Simulation summary

Crystal	Symmetry	System	Method	Remark	Substitution energy [eV]
Ti3WAl8	Amm2	Zr substituting for Ti (site 2 of 3), 1 in 9	PBEsol	-	-0.12
CuCdGe	Ima2	As at the Ge position (AsGe), on 1 of 8 sublattice sites	PBE	doubtful: it includes the strain energy of another functional's geometry	-0.12
HfZrGe2O8	I-4m2	Al substituting for Ge (site 1 of 2), 1 in 6	SevenNet-l3i5+D3(BJ) (machine-learned potential)	-	-1.36
Ta$_{2}$LiNaO$_{6}$	R3	Cd at the Li position (CdLi), on 1 of 4 sublattice sites	PBEsol	doubtful	3.34
Sb$_{2}$Se$_{3}$	-	Hg at the Sb position (HgSb) in a sheet, on 1 of 14 sublattice sites	PBE	doubtful: it includes the strain energy of another functional's geometry	0.62
CrH2	Fm-3m	Sn substituting for Cr, 1 in 8	PET-OMat-S (machine-learned potential)	not the ground state	2.77
ordered MoS$_{0.75}$Se$_{1.25}$	P3m1	vanadium at the Mo position (site 2 of 4), on 1 of 12 sublattice sites	PBEsol	doubtful: it includes the strain energy of another functional's geometry	-0.05
NiCo$_{3}$Si$_{8}$	Pm-3m	Ga at the Si position (GaSi), on 1 of 16 sublattice sites	PBEsol	-	0.72
B2 AlIr	-	Si at the Al position (SiAl), on 1 of 16 sublattice sites	MACE-MPA-0 (machine-learned potential)	-	1.07
demicheleite-(I) (BiSI)	Pnma	Se substituting for S, 1 in 8	LDA	doubtful: it includes the strain energy of another functional's geometry	0.20
MoTiSSe$_{3}$	P3m1	P at the Se position (PSe) (site 1 of 3), on 1 of 12 sublattice sites	PET-OMAD-S (machine-learned potential)	doubtful: it includes the strain energy of another functional's geometry	1.59
HfZr2Ti2N5	Cm	C substituting for N (next to 1 Hf, 1 Ti and 4 Zr), 1 in 15	PBE	doubtful: it includes the strain energy of another functional's geometry	1.60
NbW2CN2	P3m1	Ta substituting for Nb, 1 in 4	SevenNet-l3i5 (machine-learned potential)	-	-0.13
ordered Sn$_{0.5}$Ge$_{0.25}$Si$_{0.25}$	P3m1	P at the Si position (PSi) (next to 1 Ge and 3 Sn), on 1 of 8 sublattice sites	LDA	-	0.02
CaMg3	Fm-3m	Au substituting for Mg (next to 8 Mg), 1 in 24	PBE	doubtful: it includes the strain energy of another functional's geometry	-0.57
Li$_{15}$Si$_{4}$	I-43d	Ge at the Si position (GeSi), on 1 of 8 sublattice sites	PET-OMAD-S (machine-learned potential)	-	-0.44
VWS4	P-6m2	indium dopant on a tungsten site, 1 of 4 replaced	PET-OMat-S (machine-learned potential)	doubtful: it includes the strain energy of another functional's geometry	4.74
CuScSi	P31m	Hf at the Sc position (HfSc), on 1 of 9 sublattice sites	PBEsol	-	0.25
B3N2P	P3m1	Si substituting for P, 1 in 4	PBEsol	-	1.14
GeSi5C6	P3m1	P substituting for C (site 6 of 6), 1 in 24	LDA	doubtful: it includes the strain energy of another functional's geometry	2.34
CuAl	R-3m	Cd at the Al position (CdAl), on 1 of 16 sublattice sites	PBE+D3	doubtful: it includes the strain energy of another functional's geometry	0.87
Ti$_{8}$C$_{5}$	R-3m	B at the C position (BC) (site 2 of 3), on 1 of 10 sublattice sites	r2SCAN	-	1.33
HfSTe	P3m1	Sb at the Te position (SbTe), on 1 of 9 sublattice sites	optB88-vdW	doubtful: it includes the strain energy of another functional's geometry	1.36
InScYN$_{3}$	Imm2	Ga at the In position (GaIn), on 1 of 5 sublattice sites	PBE	-	-0.19